DFT results

Calculations on a neutral Sn-on-Ni antisite in Ni3InSnSe2 (R-3m) (28-atom cell) with DFT (r2SCAN) yield a density of states within about 0.4 eV of the Fermi energy of 0.466 states/eV per atom.